- KAgF3 (I4/mcm): r2SCAN magnetic moment 0.00 μB per atom